Simulation summary

At the ωB97M-V/C-PCM//B3LYP-D4 level, Si–Br bond cleavage in SiH<sub>3</sub>-Br by OH⁻ in aqueous solution (3 more waters included explicitly, 1 mol dm⁻³ etchant, proceeds directly with no adduct) (remark: this method missed its lab check; rough, as its top isn't a saddle) shows an overall free-energy barrier ΔG‡ (25 °C, largest climb from the reactants or any earlier minimum) of 33.2 kJ mol⁻¹ and a common logarithm of the transition-state theory (TST) rate per bond per second in 1 molar etchant at 25 °C of 7.0.
At the B2GP-PLYP-D3(BJ)//ωB97X-D3(BJ) level, gaseous CoCp(CNMe)⁺ (quartet, cation of: (cyclopentadienyl)(methyl isocyanide)cobalt) (remark: the doublet is spin-contaminated, so the true gap may differ much) shows an electronic energy of the doublet relative to the quartet of 0.47 eV.
At the transition-state theory on HSE06-D3(BJ)//r2SCAN+rVV10 level, the reaction O-H* + RuO4 → O-RuO3(OH)* on methylated amorphous SiO<sub>2</sub> with 2.8 Si-CH<sub>3</sub>/nm² and 1.4 OH/nm² (model of SiOCH) (cell footprint 1.45 nm², gas pressure set to 10 Pa) (remark: r2SCAN+rVV10 missed its lab check on sticking probabilities; a lower, reacted state exists; one patch of a glass that a learned potential made; the slab may have a lower form; with estimated vibrations) shows a common logarithm of the forward reaction rate coefficient (per second, from the adsorbed state) at 250 °C of -2.3.
According to r2SCAN+rVV10, the reaction Ge2H6(g) → GeH3* + GeH3* (dissociative adsorption; the two halves go to facing atoms of two dimer rows) at whichever two nearby dimer atoms give the lowest path (bare Ge and bare Ge) on clean Si(001)-(2×1) with a top layer of Ge (surface cell area 2.36 nm²) has a Ge-Ge distance at the transition state (a bond that the reaction forms, shorter of two) of 2.73 Å, a Ge-Ge distance at the transition state (a bond that the reaction forms, longer of two) of 2.91 Å, a d(Ge–Ge) at the TS (bond cleaved) of 2.68 Å and a lower-bound estimate of the transition structure's imaginary frequency of 116 cm⁻¹.
According to rev-vdW-DF2, adsorbed CH<sub>3</sub>NCH<sub>2</sub> on Al/Co-terminated CoAl(110) has a max. C-N bond length (adsorbate) of 1.47 Å.
According to r2SCAN on r2SCAN+rVV10 geometries, the reaction Si-N + NH3 → Si-NH2 + H-N of one molecule with one Si-N bond in amorphous Hf2Si2O5N2 (mean over 3 typical bonds) (remark: the same calculation in r2SCAN+rVV10 missed its lab check on reaction energies; a learned potential made the glass; the search is unsure in glasses with a metal; at some sites the attacked bond doesn't fully break) has a product-state energy with the free molecule plus empty glass as the zero of energy (negative = more stable) of 1.53 eV.
At the rev-vdW-DF2 level, Hf(OtBu)4 adsorbed on Mo(110), with half a layer of O in threefold hollows (2×1) (0.55 intact molecules per nm²) (remark: at best metastable, as a reacted form is lower in r2SCAN+rVV10) shows a shortest interfacial Hf-O bond, adsorbate Hf to substrate O of 2.11 Å.
According to DFT (LDA), tetragonal (P42/nmc) Hf0.5Zr0.5O2 with Y on 6.25% of the cation sites and compensating vacancies on 1.56% of the O sites (clamped to the polar phase's (111) plane at -1% biaxial strain, in its own lowest orientation, one quasi-random Hf15Zr15Y2O63 cell) (remark: the same calculation in r2SCAN+rVV10 missed its lab check) has a mean static relative permittivity at constant strain of 36.4, a clamped out-of-plane static dielectric constant, with the fourfold axis tilted about 55° from the normal of 36.1, a smallest eigenvalue of the static ε<sub>r</sub> tensor at zero strain change of 22.2, a second-largest principal static permittivity at constant strain of 40.2 and a largest principal low-frequency dielectric constant, clamped (fixed strain) of 46.7.
According to PBEsol on r2SCAN geometries, a Ni dopant on a Cu site in CuAl<sub>2</sub> (I4/mcm) (remark: not checked against measurements) has a Ni impurity formation energy, referenced to bulk Ni and bulk Cu of -0.91 eV.
According to DFT-r2SCAN, a Re dopant on a Zr site in monoclinic ZrO<sub>2</sub> (charge-state-specific ground-state geometry) (remark: not checked against measurements) has a relaxation volume ΔV<sub>rel</sub> of the +2 charge state, Fermi energy at the valence band edge of -6.6 Å^3 and a relaxation volume of the defect with charge +2, electron chemical potential at the CBM of -6.4 Å^3.
According to rev-vdW-DF2, Al(MeCp)Cl adsorbed on Al/Sc-terminated Al3Sc(111) (remark: this method missed its lab check) has a reaction energy to form it from solid aluminum and gaseous CH<sub>4</sub>, HCl and H<sub>2</sub> of 3.79 eV.
At the rev-vdW-DF2 level, dissociation of adsorbed CH<sub>3</sub>CH(CH<sub>3</sub>)CH<sub>3</sub> into CH<sub>3</sub>CH(CH<sub>2</sub>)CH<sub>3</sub>* and H* on Al-terminated Al<sub>3</sub>Ti(110) shows a length of the breaking C-H bond in the transition state of 1.65 Å, an imaginary frequency of the transition state (magnitude, rigid slab) of 1181 cm⁻¹, a q<sub>Bader</sub>(ads) at the TS of -0.95 e and a zero-point energy correction to the forward activation energy of -0.18 eV.
At the PBE0-D3(BJ) level, gaseous VO(OtBu)3 shows a dipole moment μ of 0.42 D, a HOMO eigenvalue of -7.64 eV, a calculated HOMO–LUMO gap of 6.15 eV, a ZPVE of 1002.6 kJ mol⁻¹, a standard molar entropy S°_m(298 K) of 638 J/(mol K) and a harmonic wavenumber of the strongest infrared band of 1011 cm⁻¹.
At the HSE06 on r2SCAN geometries level, an In atom (bonded to 5 O and 1 H; to 5 O without the defect; 2.29 Å from the defect) at interstitial H (charge -1; as H on metal; nearest metals In at 1.8 Å, In at 2.3 Å, In at 2.4 Å, Zn at 2.7 Å and In at 3.4 Å) in amorphous In-Ga-Zn-O (In:Ga:Zn = 5:1:3) (remark: such values missed their lab check, which had only other elements; a learned potential made the glass; usually not the lowest form at this charge; includes a lasting rearrangement of the glass) shows a ¹¹⁵In quadrupolar coupling constant C_Q of 229 MHz.
At the DFT-PBEsol level, Cu on Rh's site next to a vacancy of Rh in Rh (Fm-3m) (in the lowest form on its migration path) (remark: a rival form or path lies close; this method missed its lab check) shows a defect relaxation volume of -6.0 Å^3.
At the r2SCAN+rVV10 level, antipolar orthorhombic Pbca Hf<sub>0.5</sub>Zr<sub>0.5</sub>O<sub>2</sub> with a cerium cation fraction of 6.25% (epitaxially strained to the (001) plane of the polar phase at +2% biaxial strain, in its own lowest-energy orientation, single Hf<sub>15</sub>Zr<sub>15</sub>Ce<sub>2</sub>O<sub>64</sub> SQS) shows an average Bader charge of Ce of 2.41 e, an average Bader charge of Hf of 2.73 e, an average Bader charge of Zr of 2.69 e and an average Bader charge of O of -1.35 e.
According to r2SCAN+rVV10, ZrO<sub>2</sub> (Pca2₁) doped with Ce at 6.25% of the cation sublattice (film orientation (001), biaxial strain 0%, one Zr<sub>30</sub>Ce<sub>2</sub>O<sub>64</sub> SQS, switching path: uniform, polar ↔ spacer layer swap) has a cell volume per cation at the saddle point of 34.44 Å^3 and a calculated E<sub>g</sub> (at the transition state) of 2.61 eV.
According to r2SCAN+rVV10, Sc- and F-doped o-ZrO<sub>2</sub> (Pca2₁), Sc on 3.12% of cation sites and F on 1.56% of anion sites (zero stress, single Zr<sub>31</sub>ScO<sub>63</sub>F SQS, lowest-energy unconstrained switching path found, 32 f.u. reversed) (remark: not checked against measurements; its saddle is one of uniform reversal) has a transition-state energy for polarization switching, relative to the initial polar state of 43.9 meV per formula unit.
At the rev-vdW-DF2 level, CH3C(CH2)NH2 adsorbed on Co(0001) (remark: this method missed its lab check) shows an adsorbate binding energy (negative = attractive) of -1.53 eV and a formation energy w.r.t. CH<sub>4</sub>(g) + NH<sub>3</sub>(g) + H<sub>2</sub>(g) of 1.71 eV.
According to optB88-vdW//rev-vdW-DF2, CH<sub>3</sub>CH<sub>2</sub>CH<sub>2</sub>CH<sub>2</sub>(a) → CH<sub>3</sub>CH<sub>2</sub>CH<sub>2</sub>CH(a) + H(a) on the Ru(10-11) facet (remark: the same calculation in rev-vdW-DF2 missed its lab check) has an intrinsic activation energy of the surface step, from the adsorbed reactant of 0.34 eV.
According to rev-vdW-DF2 on r2SCAN+rVV10 geometries, the reaction Si-N + H2O → Si-OH + H-N of one molecule with one Si-N bond in a-SiCN:H with 21 at.% H (modeled as Si<sub>46</sub>N<sub>32</sub>C<sub>26</sub>H<sub>28</sub>) (3-bond average, typical sites) (remark: barely checked against measurements; the glass is a bond-switching model; this glass's gap and easiest reactions may be those of defects; probably about 0.2 eV too low, to judge by coupled cluster on molecules; many such bonds gave no path; at some sites the attacked bond doesn't fully break; at some sites a higher saddle may lie on the way) has an energy of the transition state with respect to the separated reactants (free molecule and glass) of 1.61 eV.
At the DFT (LDA) level, w-GaN:Sc with Sc at 16.7% of cation sites, filling adjacent (0001) cation layers successively (stress: 0, cell: Ga<sub>40</sub>Sc<sub>8</sub>N<sub>48</sub>, polarization switching: homogeneous, path: via layered hexagonal) (remark: the same calculation in r2SCAN+rVV10 missed its lab check; real films switch at far lower fields) shows an intrinsic coercive field for forward switching, from the steepest slope of the energy path of 37.0 MV/cm and an intrinsic E<sub>c</sub> from the steepest slope of the path (backward) of 37.0 MV/cm.
At the ωB97X-D3(BJ) level, the prereaction complex for HfCl<sub>4</sub>(g) + Si(CH<sub>3</sub>)(OSiH<sub>3</sub>)<sub>3</sub>(g) → Hf(CH<sub>3</sub>)Cl<sub>3</sub>(g) + SiCl(OSiH<sub>3</sub>)<sub>3</sub>(g) (singlet; second reactant: a molecular model of a methyl; surface modeled: a low-k organosilicate) shows a distance between the Hf and Cl atoms whose bond is broken in the reaction of 2.34 Å, a Hf-Cl Mayer bond order (bond broken by the reaction) of 1.05, a distance between the Si and C atoms whose bond is broken in the reaction of 1.83 Å, a Si-C Mayer bond order (bond broken by the reaction) of 1.27, a Hf-C bond distance (bond that forms during the reaction) of 4.15 Å and a Hf-C Mayer bond order (bond formed by the reaction) of 0.00.
According to rev-vdW-DF2, the surface reaction N(CH<sub>3</sub>)<sub>2</sub>(ads) → CH<sub>3</sub>NCH<sub>2</sub>(ads) + H(ads) on ScSi(010) with mixed Sc/Si termination (c < a < b) (remark: this method missed its lab check) has an intrinsic activation energy of the surface step, from the adsorbed reactant of 0.97 eV.